First-principles data

Compound & System & Method & Remark & Result \\
\hline
amorphous form of InGaZnO$_{4}$ & O atom (bonded to 2 In and 2 Zn; 3.44 Å from the defect) at interstitial H (charge +1; as a hydroxyl; nearest metals Ga at 2.5 Å, Zn at 2.6 Å, Zn at 2.7 Å, In at 2.7 Å and Zn at 3.1 Å) & HSE06 on r2SCAN geometries & such values missed their lab check; a learned potential made the glass & ¹⁷O quadrupole coupling C_Q (eQV_zz/h) -1.73 MHz \\
amorphous mixed oxide of indium, gallium and zinc in the atomic proportions 1:1:2 & O atom (bonded to 2 In, 1 Ga and 1 Zn at 1.88 to 2.44 Å), no defects, quench #5 & LAK on r2SCAN geometries & such values missed their lab check; a learned potential made the glass & ¹⁷O quadrupole coupling C_Q (eQV_zz/h) -3.02 MHz \\
amorphous mixed oxide of indium, gallium and zinc in the atomic proportions 2:1:1 & O atom (bonded to 1 In, 1 Ga and 1 Zn; 3.37 Å from the defect) at interstitial H (charge -1; as a hydroxyl; nearest metals In at 2.6 Å, In at 2.7 Å, Zn at 2.8 Å, Ga at 2.8 Å and Zn at 3.2 Å) & HSE06 on r2SCAN geometries & such values missed their lab check; a learned potential made the glass; it may ionize in a larger cell; metals trap two of the electrons, and in HSE06 such forms are almost never as stable as charge +1 & ¹⁷O quadrupole coupling C_Q (eQV_zz/h) 5.07 MHz \\
amorphous mixed oxide of indium, gallium and zinc in the atomic proportions 1:1:4 & O atom (bonded to 3 In and 1 Zn; 3.60 Å from the defect) at interstitial H (charge -1; as a hydroxyl; nearest metals Zn at 2.2 Å, Zn at 2.7 Å, In at 2.7 Å, Zn at 2.7 Å and Zn at 2.8 Å) & DFT-r2SCAN & such values missed their lab check; a learned potential made the glass; it may ionize in a larger cell; metals trap two of the electrons, and in HSE06 such forms are almost never as stable as charge +1 & ¹⁷O quadrupole coupling C_Q (eQV_zz/h) -1.89 MHz; η$_{Q}$ 0.17 \\
amorphous In-Ga-Zn oxide (In:Ga:Zn = 10:1:1) & O atom (bonded to 4 In at 2.08 to 2.23 Å), defect-free, quenched sample 2 & HSE06 on r2SCAN geometries & such values missed their lab check; a learned potential made the glass & ¹⁷O quadrupole coupling C_Q (eQV_zz/h) 2.74 MHz \\
amorphous mixed oxide of indium, gallium and zinc in the atomic proportions 1:4:1 & O atom (bonded to 1 In and 1 Ga at 1.80 to 2.03 Å), no defects, quench #2 & LAK on r2SCAN geometries & such values missed their lab check; a learned potential made the glass & ¹⁷O quadrupole coupling C_Q (eQV_zz/h) 4.68 MHz \\
amorphous mixed oxide of indium, gallium and zinc in the atomic proportions 1:3:2 & O atom (bonded to 1 In, 1 Ga and 2 Zn; 3.44 Å from the defect) at an O vacancy (charge 0; the missing O was bonded to 2 Ga and 1 Zn; nearest metals Ga at 1.6 Å, Ga at 1.7 Å, Zn at 1.8 Å, Ga at 3.7 Å and Zn at 3.9 Å) & DFT-r2SCAN & such values missed their lab check; a learned potential made the glass & ¹⁷O quadrupole coupling C_Q (eQV_zz/h) -1.65 MHz; η$_{Q}$ 0.72 \\
amorphous form of In$_{2}$O$_{3}$ & O atom (bonded to 3 In; 2.96 Å from the defect) at an O vacancy holding one H (charge +1; as H on metal; the missing O was bonded to 4 In; nearest metals In at 2.2 Å, In at 2.2 Å, In at 2.4 Å, In at 2.6 Å and In at 3.6 Å) & HSE06 on r2SCAN geometries & such values missed their lab check; a learned potential made the glass; includes a lasting rearrangement of the glass & ¹⁷O quadrupole coupling C_Q (eQV_zz/h) 3.20 MHz \\
amorphous In-Ga oxide (In:Ga = 1:1) & O atom (bonded to 1 In and 2 Ga; to 2 In and 2 Ga without the defect; 3.32 Å from the defect) at interstitial H (charge -1; as H on metal; nearest metals Ga at 1.7 Å, In at 2.0 Å, Ga at 3.3 Å, In at 3.3 Å and In at 3.4 Å) & HSE06 on r2SCAN geometries & such values missed their lab check; a learned potential made the glass; usually not the lowest form at this charge & ¹⁷O quadrupole coupling C_Q (eQV_zz/h) -2.98 MHz \\
amorphous In-Ga-Zn oxide (In:Ga:Zn = 1:2:1) & O atom (bonded to 1 In and 2 Ga; 3.94 Å from the defect) at an O vacancy holding two H (charge +2; as one H on metal and a hydroxyl; the missing O was bonded to 1 Ga and 3 Zn; nearest metals Zn at 1.8 Å, Zn at 1.9 Å, Zn at 2.1 Å, Ga at 2.4 Å and In at 3.4 Å) & DFT-r2SCAN & such values missed their lab check; a learned potential made the glass & ¹⁷O quadrupole coupling C_Q (eQV_zz/h) 6.41 MHz; η$_{Q}$ 0.31 \\
amorphous In-Ga-Zn oxide (In:Ga:Zn = 3:1:2) & O atom (bonded to 1 Ga and 3 Zn; 3.41 Å from the defect) at an O vacancy holding one H (charge +1; as H on metal; the missing O was bonded to 2 In and 1 Ga; nearest metals Ga at 1.8 Å, In at 2.2 Å, In at 2.4 Å, Ga at 3.4 Å and Zn at 3.5 Å) & DFT-r2SCAN & such values missed their lab check; a learned potential made the glass & ¹⁷O quadrupole coupling C_Q (eQV_zz/h) 0.62 MHz; η$_{Q}$ 0.44 \\
amorphous indium-gallium oxide (1:2 In:Ga) & O atom (bonded to 1 In and 2 Ga; 3.96 Å from the defect) at interstitial H (charge -1; as H on metal; nearest metals In at 1.9 Å, In at 1.9 Å, Ga at 2.7 Å, Ga at 2.8 Å and Ga at 3.3 Å) & DFT-r2SCAN & such values missed their lab check; a learned potential made the glass; usually not the lowest form at this charge & ¹⁷O quadrupole coupling C_Q (eQV_zz/h) 5.00 MHz; η$_{Q}$ 0.78 \\
amorphous gallium-zinc oxide (1:2 Ga:Zn) & O atom (bonded to 4 Zn; 3.90 Å from the defect) at interstitial H (charge +1; as a hydroxyl; nearest metals Ga at 2.4 Å, Zn at 2.5 Å, Zn at 2.5 Å, Zn at 2.6 Å and Zn at 2.8 Å) & HSE06 on r2SCAN geometries & such values missed their lab check; a learned potential made the glass; includes a lasting rearrangement of the glass & ¹⁷O quadrupole coupling C_Q (eQV_zz/h) 4.05 MHz \\
amorphous In-Zn oxide (In:Zn = 1:3) & O atom (bonded to 1 In and 3 Zn; 2.91 Å from the defect) at interstitial H (charge -1; as H on metal; nearest metals Zn at 1.7 Å, Zn at 1.7 Å, Zn at 2.6 Å, Zn at 2.6 Å and Zn at 2.7 Å) & LAK on r2SCAN geometries & such values missed their lab check; a learned potential made the glass; usually not the lowest form at this charge & ¹⁷O quadrupole coupling C_Q (eQV_zz/h) -2.74 MHz \\
amorphous indium-zinc oxide (2:1 In:Zn) & O atom (bonded to 2 In and 1 Zn; 3.87 Å from the defect) at an O vacancy (charge 0; the missing O was bonded to 3 In; nearest metals In at 1.7 Å, In at 1.8 Å, In at 2.8 Å, In at 3.3 Å and In at 3.7 Å) & LAK on r2SCAN geometries & such values missed their lab check; a learned potential made the glass & ¹⁷O quadrupole coupling C_Q (eQV_zz/h) 4.54 MHz \\
amorphous indium-zinc oxide (5:1 In:Zn) & O atom (bonded to 4 In; 3.03 Å from the defect) at an O vacancy holding one H (charge +1; as H on metal; the missing O was bonded to 3 In; nearest metals In at 2.1 Å, In at 2.3 Å, In at 2.5 Å, In at 3.1 Å and In at 3.2 Å) & HSE06 on r2SCAN geometries & such values missed their lab check; a learned potential made the glass & ¹⁷O quadrupole coupling C_Q (eQV_zz/h) 2.06 MHz \\
amorphous form of Ga$_{2}$O$_{3}$ & O atom (bonded to 3 Ga; 2.42 Å from the defect) at an O vacancy holding one H (charge +1; as H on metal; the missing O was bonded to 3 Ga; nearest metals Ga at 1.8 Å, Ga at 2.0 Å, Ga at 2.3 Å, Ga at 3.1 Å and Ga at 3.2 Å) & LAK on r2SCAN geometries & such values missed their lab check; a learned potential made the glass & ¹⁷O quadrupole coupling C_Q (eQV_zz/h) 3.83 MHz \\
amorphous In-Ga-Zn oxide (In:Ga:Zn = 4:2:3) & O atom (bonded to 1 In and 2 Ga; 3.58 Å from the defect) at an O vacancy holding two H (charge 0; as two H on metals; the missing O was bonded to 3 In; nearest metals In at 2.0 Å, In at 2.2 Å, In at 2.3 Å, Ga at 3.0 Å and Zn at 3.1 Å) & HSE06 on r2SCAN geometries & such values missed their lab check; a learned potential made the glass & ¹⁷O quadrupole coupling C_Q (eQV_zz/h) 5.42 MHz \\
amorphous In-Ga-Zn oxide (In:Ga:Zn = 1:3:6) & O atom (bonded to 1 Ga and 3 Zn; 3.05 Å from the defect) at interstitial H (charge -1; as H on metal; nearest metals Ga at 1.6 Å, In at 2.4 Å, Zn at 2.9 Å, Ga at 2.9 Å and Ga at 3.0 Å) & HSE06 on r2SCAN geometries & such values missed their lab check; a learned potential made the glass; usually not the lowest form at this charge & ¹⁷O quadrupole coupling C_Q (eQV_zz/h) -2.33 MHz \\
amorphous In-Ga-Zn oxide (In:Ga:Zn = 3:2:1) & O atom (bonded to 2 In and 1 Ga at 1.94 to 2.07 Å), defect-free, quenched sample 2 & LAK on r2SCAN geometries & such values missed their lab check; a learned potential made the glass & ¹⁷O quadrupole coupling C_Q (eQV_zz/h) 5.50 MHz \\
amorphous gallium-zinc oxide (5:1 Ga:Zn) & O atom (bonded to 2 Ga; 2.85 Å from the defect) at interstitial H (charge -1; as H on metal; nearest metals Ga at 1.5 Å, Ga at 2.0 Å, Ga at 3.2 Å, Zn at 3.3 Å and Ga at 3.6 Å) & LAK on r2SCAN geometries & such values missed their lab check; a learned potential made the glass; usually not the lowest form at this charge; includes a lasting rearrangement of the glass & ¹⁷O quadrupole coupling C_Q (eQV_zz/h) -4.75 MHz \\
amorphous mixed oxide of indium, gallium and zinc in the atomic proportions 4:1:1 & O atom (bonded to 3 In and 1 Ga; 3.08 Å from the defect) at an O vacancy holding one H (charge +1; as H on metal; the missing O was bonded to 2 In, 1 Ga and 1 Zn; nearest metals Ga at 2.0 Å, Zn at 2.2 Å, In at 2.4 Å, In at 2.6 Å and In at 2.8 Å) & DFT-r2SCAN & such values missed their lab check; a learned potential made the glass & ¹⁷O quadrupole coupling C_Q (eQV_zz/h) 3.80 MHz; η$_{Q}$ 0.49 \\